r2SCAN+rVV10 predicts that Y8GeTe4Se3 [R-3m] has a g(E_F) of 0.40 per eV per atom.
r2SCAN predicts that orthorhombic Sr3Ni3Ga8 [Immm, No. 71] has a g(E_F) of 0.28 per eV per atom.
r2SCAN predicts that monoclinic CoGeAs [P21/c, No. 14] has a g(E_F) of 0.31 per eV per atom.
r2SCAN+rVV10 predicts that Ta2IrS6 [C2/m] has a g(E_F) of 0.14 per eV per atom.
r2SCAN+rVV10 gives orthorhombic Sn3SeS2 [Immm, No. 71] a g(E_F) of 0.015 per eV per atom.
r2SCAN predicts that triclinic Pd13Sb2 [P-1, No. 2] has a g(E_F) of 0.57 per eV per atom.
r2SCAN gives tetragonal Hf2FeAg [P4/mmm, No. 123] a g(E_F) of 0.70 per eV per atom.
r2SCAN gives Rh3PtGa [C2/c] a g(E_F) of 1.07 per eV per atom.
r2SCAN+rVV10 predicts that LaHoPdTe3 [P21/m] has a g(E_F) of 0.036 per eV per atom.
r2SCAN predicts that cubic TiFeCoGe [F-43m, No. 216] has a g(E_F) of 0.27 per eV per atom.
r2SCAN gives tetragonal LiPd6Bi [P4/mmm, No. 123] a g(E_F) of 0.61 per eV per atom.
r2SCAN gives Sc5ZrIn2 [Pbam] a g(E_F) of 0.71 per eV per atom.
r2SCAN gives Y4Ag3Al [Pmm2] a g(E_F) of 0.85 per eV per atom.
r2SCAN gives Ti8TaNb6 [R-3] a g(E_F) of 1.21 per eV per atom.
r2SCAN predicts that tetragonal CaPdN [P42/mmc, No. 131] has a g(E_F) of 0.41 per eV per atom.
r2SCAN gives monoclinic La4RuGe [C2/c, No. 15] a g(E_F) of 0.70 per eV per atom.
r2SCAN gives cubic NaPtCd2 [Fm-3m, No. 225] a g(E_F) of 0.33 per eV per atom.
r2SCAN predicts that orthorhombic Sc7Ru2Se2 [Imm2, No. 44] has a g(E_F) of 0.72 per eV per atom.
r2SCAN predicts that tetragonal Nb5MoSb2 [P-4m2, No. 115] has a g(E_F) of 0.38 per eV per atom.
r2SCAN predicts that orthorhombic Ru3Al2Ge [Cmmm, No. 65] has a g(E_F) of 0.60 per eV per atom.
r2SCAN gives tetragonal Li2NiP2 [P4/mbm, No. 127] a g(E_F) of 0.29 per eV per atom.
r2SCAN predicts that Ti10In3Sb3 [P-62m] has a g(E_F) of 0.63 per eV per atom.
r2SCAN predicts that orthorhombic TaPtB [Cmcm, No. 63] has a g(E_F) of 0.29 per eV per atom.
r2SCAN+rVV10 gives monoclinic Y5Te5S2 [C2/m, No. 12] a g(E_F) of 0.16 per eV per atom.